Computed values

the reaction MoCp2Cl2* → Mo(cyclo[CCHCHCHCH])CpCl2* + H* on Mo(110) precovered with 24.0 B per nm², 1.75 nm² cell by harmonic transition-state theory on rev-vdW-DF2 (remark: this method missed its lab check on clean surfaces' barriers; the barrier may be too high, as the path starts above the reactants' lowest state; the search may have missed a lower arrangement of the layer; may be too fast, as any rise to the separated fragments isn't counted; further bonds break past the saddle) => log10 of the forward rate constant in s⁻¹ (200 °C) -1.4, log10 of the forward rate constant in s⁻¹ (300 °C) 1.1, log10 of the forward rate constant in s⁻¹ (400 °C) 2.9, log10 of the reaction probability per collision from the gas (300 °C) -0.4
the reaction AlHI2* → AlHI* + I* on Al-terminated D023-ZrAl3(110) by harmonic transition-state theory on RPBE//rev-vdW-DF2 => log10 of the forward rate constant in s⁻¹ (200 °C) 10.7, log10 of the forward rate constant in s⁻¹ (300 °C) 11.0, log10 of the forward rate constant in s⁻¹ (400 °C) 11.2, log10 of the backward rate constant in s⁻¹ (300 °C, per site at unit coverages) 11.0, log10 of the reaction probability per collision from the gas (300 °C) 0.0
bond-breaking step HCOOH* → COOH* + H* on chlorine-precovered iridium (111), 7.8 Cl nm⁻², 1.03 nm² cell by harmonic transition-state theory on rev-vdW-DF2 (remark: this method missed its lab check on clean surfaces' barriers; the layer rearranges into a higher form than its reference, and a lower one may exist; the search may have missed a lower arrangement of the layer) => log10 of the forward rate constant in s⁻¹ (200 °C) 4.7, log10 of the forward rate constant in s⁻¹ (300 °C) 5.6, log10 of the forward rate constant in s⁻¹ (400 °C) 6.3, log10 of the backward rate constant in s⁻¹ (300 °C, per site at unit coverages) 5.1, log10 of the reaction probability per collision from the gas (300 °C, if the layer doesn't block it) -7.6
reaction Co(acac)3* → Co(CH3C(O)CHC(CH2)O)(acac)2* + H* on Co/Si-terminated CoSi(100) precovered with 20.5 Co per nm², 1.56 nm² cell, acac: acetylacetonate by harmonic transition-state theory on r2SCAN+rVV10//rev-vdW-DF2 (remark: the same calculation in rev-vdW-DF2 missed its lab check on clean surfaces' barriers; the energy of spin polarization is rev-vdW-DF2's; the slab's lower magnetic state isn't used; may be too fast, as any rise to the separated fragments isn't counted) => log10 of the forward rate constant in s⁻¹ (200 °C) 12.8, log10 of the forward rate constant in s⁻¹ (300 °C) 12.9, log10 of the forward rate constant in s⁻¹ (400 °C) 12.9, log10 of the reaction probability per collision from the gas (300 °C) 0.0
HCOOH* → HCO* + OH* on the Rh(211) surface with 1.7 (Cp) nm⁻² preadsorbed, 1.78 nm² cell by harmonic transition-state theory on RPBE//rev-vdW-DF2 (remark: the search may have missed a lower arrangement of the layer) => log10 of the forward rate constant in s⁻¹ (200 °C) 4.7, log10 of the forward rate constant in s⁻¹ (300 °C) 6.0, log10 of the forward rate constant in s⁻¹ (400 °C) 6.9, log10 of the backward rate constant in s⁻¹ (300 °C, per site at unit coverages) 0.6
N$_2$H$_4$* → 2 NH$_2$* on O-precovered Ru(10$\bar{1}$5) (8.9 O/nm²), 1.35 nm² cell by harmonic transition-state theory on r2SCAN+rVV10//rev-vdW-DF2 (remark: the same calculation in rev-vdW-DF2 missed its lab check on clean surfaces' barriers; the layer rearranges into a higher form than its reference, and a lower one may exist; the search may have missed a lower arrangement of the layer) => log10 of the forward rate constant in s⁻¹ (200 °C) 0.9, log10 of the forward rate constant in s⁻¹ (300 °C) 3.2, log10 of the forward rate constant in s⁻¹ (400 °C) 4.8, log10 of the backward rate constant in s⁻¹ (300 °C, per site at unit coverages) -4.8
reaction HiPr-amd* → iPr-amd* + H* on Al/Cu-terminated θ-CuAl2(101), HiPr-amd: N,N'-diisopropylacetamidine, iPr-amd: N,N'-diisopropylacetamidinate by harmonic transition-state theory on rev-vdW-DF2 (remark: this method missed its lab check on barriers) => log10 of the forward rate constant in s⁻¹ (200 °C) 6.7, log10 of the forward rate constant in s⁻¹ (300 °C) 7.8, log10 of the forward rate constant in s⁻¹ (400 °C) 8.5, log10 of the backward rate constant in s⁻¹ (300 °C, per site at unit coverages) 2.7, log10 of the reaction probability per collision from the gas (300 °C) -0.1
dissociation of adsorbed Al(N(CH$_3$)$_2$)2(EtCp) into Al(N(CH$_3$)$_2$)2* and EtCp* on Al/Ir-terminated IrAl(110) by harmonic transition-state theory on RPBE//rev-vdW-DF2 (remark: an adsorbate's ring lies on the surface, and has nearly left its metal) => log10 of the forward rate constant in s⁻¹ (200 °C) 7.7, log10 of the forward rate constant in s⁻¹ (300 °C) 8.8, log10 of the forward rate constant in s⁻¹ (400 °C) 9.5
elementary step Al(acac)(CH$_3$)$_2$* → Al(CH$_3$)$_2$* + acac* on Cu(111), acac: acetylacetonate by harmonic transition-state theory on RPBE//rev-vdW-DF2 (remark: DFT didn't follow the whole path; the reactant is unbound in this method, so this means little) => log10 of the forward rate constant in s⁻¹ (200 °C) -8.7, log10 of the forward rate constant in s⁻¹ (300 °C) -4.9, log10 of the forward rate constant in s⁻¹ (400 °C) -2.3
dissociation of HCO* into CH* and O* on the Si-terminated Mo$_3$Si(110) surface precovered with 17.7 Si atoms/nm², 1.35 nm² cell by harmonic transition-state theory on r2SCAN+rVV10//rev-vdW-DF2 (remark: the same calculation in rev-vdW-DF2 missed its lab check on clean surfaces' barriers; the surface itself rearranges; the search may have missed a lower arrangement of the layer) => log10 of the forward rate constant in s⁻¹ (200 °C) 8.4, log10 of the forward rate constant in s⁻¹ (300 °C) 9.2, log10 of the forward rate constant in s⁻¹ (400 °C) 9.8
the reaction Al(CH3)Cl* → AlCl* + CH3* on Al-terminated NiAl(100) by harmonic transition-state theory on rev-vdW-DF2 (remark: this method missed its lab check on barriers) => log10 of the forward rate constant in s⁻¹ (200 °C) 7.7, log10 of the forward rate constant in s⁻¹ (300 °C) 8.5, log10 of the forward rate constant in s⁻¹ (400 °C) 9.1, log10 of the backward rate constant in s⁻¹ (300 °C, per site at unit coverages) 4.1
reaction Ru(acac)3* → Ru(CH3C(O)CC(CH3)O)(acac)2* + H* on Al-terminated RuAl(100) precovered with 11.2 H per nm², 1.61 nm² cell, acac: acetylacetonate by harmonic transition-state theory on RPBE//rev-vdW-DF2 (remark: the barrier may be far too high, as the path may not begin at the reactant's lowest pose; may be too fast, as any rise to the separated fragments isn't counted) => log10 of the forward rate constant in s⁻¹ (200 °C) -25.8, log10 of the forward rate constant in s⁻¹ (300 °C) -19.4, log10 of the forward rate constant in s⁻¹ (400 °C) -14.9
decomposition of surface-bound CH$_3$C(CH$_3$)OH to surface-bound CH$_3$C(CH$_3$)O and hydrogen adatom on Pt(111) by harmonic transition-state theory on rev-vdW-DF2 (remark: this method missed its lab check on barriers) => log10 of the forward rate constant in s⁻¹ (200 °C) 6.0, log10 of the forward rate constant in s⁻¹ (300 °C) 7.1, log10 of the forward rate constant in s⁻¹ (400 °C) 7.9, log10 of the backward rate constant in s⁻¹ (300 °C, per site at unit coverages) 5.7
decomposition of chemisorbed or physisorbed HfF$_2$ to surface-bound HfF and F on Hf/N-terminated HfN(100) by harmonic transition-state theory on RPBE//rev-vdW-DF2 => log10 of the forward rate constant in s⁻¹ (200 °C) -5.3, log10 of the forward rate constant in s⁻¹ (300 °C) -2.1, log10 of the forward rate constant in s⁻¹ (400 °C) 0.1, log10 of the backward rate constant in s⁻¹ (300 °C, per site at unit coverages) 1.3
reaction SiHCl3* → SiHCl2* + Cl* on Si-terminated C54-TiSi2(111) precovered with 3.9 (Cp) per nm², 1.82 nm² cell by harmonic transition-state theory on rev-vdW-DF2 (remark: this method missed its lab check on clean surfaces' barriers; the layer has a lower arrangement that the search missed) => log10 of the forward rate constant in s⁻¹ (200 °C) -8.0, log10 of the forward rate constant in s⁻¹ (300 °C) -4.6, log10 of the forward rate constant in s⁻¹ (400 °C) -2.1, log10 of the reaction probability per collision from the gas (300 °C, if the layer doesn't block it) -17.6
the reaction Ni(Me-amd)2* → Ni(CH3NC(CH3)NCH2)(Me-amd)* + H* on Ni/Si-terminated NiSi(111) precovered with 2.6 Si per nm², 1.54 nm² cell, Me-amd: N,N'-dimethylacetamidinate by harmonic transition-state theory on r2SCAN+rVV10//rev-vdW-DF2 (remark: the same calculation in rev-vdW-DF2 missed its lab check on clean surfaces' barriers; the surface itself rearranges; the saddle has no imaginary mode on a rigid slab; DFT didn't follow the whole path; may be too fast, as any rise to the separated fragments isn't counted) => log10 of the forward rate constant in s⁻¹ (200 °C) -11.3, log10 of the forward rate constant in s⁻¹ (300 °C) -7.0, log10 of the forward rate constant in s⁻¹ (400 °C) -4.0
bond scission in SiH$_2$Br$_2$* yielding SiHBr$_2$* + H* on Si-terminated HfSi(210) (axes chosen so that b < c < a) by harmonic transition-state theory on optB88-vdW//rev-vdW-DF2 (remark: the same calculation in rev-vdW-DF2 missed its lab check on barriers; it probably has a faster way to split) => log10 of the forward rate constant in s⁻¹ (200 °C) 8.4, log10 of the forward rate constant in s⁻¹ (300 °C) 9.2, log10 of the forward rate constant in s⁻¹ (400 °C) 9.7, log10 of the backward rate constant in s⁻¹ (300 °C, per site at unit coverages) 7.2, log10 of the reaction probability per collision from the gas (300 °C) 0.0